Simulation summary

* LaPdP (11-20) surface (P63/mmc, no. 194), 6.3 Å thin film: HSE06 theoretical band gap 0.38 eV
* HgAsP, thin film exposing the (11-20) face, with a thickness of about 9 Å, orientation given in the ordered crystal's own axes: PBEsol theoretical band gap 0.18 eV
* YNiZn3 (1 0 0) surface (P21/m, no. 11), 12.1 Å thin film: r²SCAN+rVV10 theoretical band gap 0.00 eV
* KAuCl2 (1 0 0) surface (C2/m, no. 12), 4.1 Å thin film: HSE06 theoretical band gap 5.16 eV
* InGaTe2 (P3m1, no. 156), 2D slab, 1 ML: HSE06+D3 theoretical band gap 2.08 eV
* W5Ag3 (Immm), (100) surface, 5.0 Å film: rev-vdW-DF2 theoretical band gap 0.00 eV
* ScTiPd3Au4 (Cm, no. 8): mBEEF theoretical band gap 0.00 eV
* orthorhombic NiSe2: vdW-DF-cx theoretical band gap 0.00 eV
* TiV5 (Cmmm, no. 65): HSEsol theoretical band gap 0.00 eV
* MgCd4S3Se2 (Cm, no. 8): revM06 theoretical band gap 3.27 eV
* Nb3Te2Se4 (P1, no. 1): HSE06+D3(BJ) theoretical band gap 0.00 eV
* Li2Ta5NbO16 (Pc, no. 7): HSE06 theoretical band gap 5.20 eV
* Sr2Cu2BiSb (C2/m): GAM theoretical band gap 0.00 eV
* MgCd2ZnS4 (11-20) surface (R3m, no. 160), 10.0 Å thin film: PBEsol theoretical band gap 2.04 eV
* HgMg2TeSSe (Pm, no. 6): r2SCAN theoretical band gap 0.95 eV
* CaRuRhC2 (I-4m2), (100) surface, 14.8 Å film: r2SCAN theoretical band gap 0.00 eV
* LaIr2Ga2 (P4/nmm, no. 129): MS-PBEl theoretical band gap 0.00 eV
* WMoS2Te2 (P2/m, no. 10), 2D slab, 3-layer stack: HSE06+D3 theoretical band gap 0.86 eV
* InP (P42/mnm): HSE06 theoretical band gap 1.53 eV; vs measured: InP (phase not stated): band gap 1.34 eV (ion-implanted)
* LuSeO3Cl (Pnma, no. 62): EV93 theoretical band gap 4.90 eV
* KPtF6, thin film exposing the (11-20) face, about 7 Å thick, with nitrogen in place of the outermost fluorine: r2SCAN theoretical band gap 0.00 eV
* Ti4Ir2Co (R-3m): PBEsol theoretical band gap 0.00 eV
* LaYCo2 (0 1 0) surface (Amm2, no. 38), 8.0 Å thin film: optB86b-vdW theoretical band gap 0.00 eV
* RuBiAs (0 1 0) surface (P21/c, no. 14), 9.7 Å thin film: vdW-DF2 theoretical band gap 0.00 eV
* NbFe2Te3 (P21/m): HSEsol theoretical band gap 0.00 eV
* NbFeP (Pnma), (010) surface, 5.3 Å film: PBEsol+DMFT theoretical band gap 0.00 eV
* Pt4NiAu (1 0 1) surface (P4/mmm, no. 123), 10.7 Å thin film: r²SCAN+rVV10 theoretical band gap 0.00 eV
* SrGeV2O8 (1 0 0) surface (C2/m, no. 12), 4.2 Å thin film: HSE06 theoretical band gap 2.31 eV
* Ga3Al2P5 (C2), (100) surface, 8.6 Å film: HSE06 theoretical band gap 1.84 eV
* ZrTe2 (0 0 1) surface (C2/m, no. 12), 14.5 Å thin film: HISS theoretical band gap 0.00 eV
* BeCdSe2 (Pmc21, no. 26): SCAN+rVV10 theoretical band gap 1.96 eV
* ScW (P4/nmm, no. 129): HISS theoretical band gap 0.00 eV